First-principles data

Compound & System & Method & Remark & Result \\
\hline
H-decorated V_O near the interface between the (100) face of orthorhombic Hf$_{0.5}$Zr$_{0.5}$O$_2$ and amorphous Al$_2$O$_3$ & 0.0 Å into the amorphous Al2O3 from interface 1 & HISS & one site in one model; the passivant doesn't stay bonded at the defect; its depth differs with its charge; the same calculation in HSE06 missed its lab check & (+3/+1) charge transition level above the VBM of orthorhombic Hf$_{0.5}$Zr$_{0.5}$O$_2$ 3.87 eV \\
interstitial-type O defect near the interface of an orthorhombic Hf$_{0.5}$Zr$_{0.5}$O$_2$(100) layer on non-crystalline SiO$_2$ & 5.6 Å into the orthorhombic Hf0.5Zr0.5O2 from interface 2, bonded to 2 Hf + 1 O at charge 0, bonded to 2 Hf + 1 Zr at charge -2 & TASK & one site in one model; the same calculation in HSE06 missed its lab check & (0/-2) charge transition level above the VBM of orthorhombic Hf$_{0.5}$Zr$_{0.5}$O$_2$ 1.56 eV \\